DFT results

Formula & Symmetry & Method & Maximum site-projected spin moment [Bohr magnetons] \\
\hline
Sr₄Ti₄O₁₁ & Amm2 & HSE06 & 0.379 \\
AgNiI₄ & C2 & HSE06 & 1.522 \\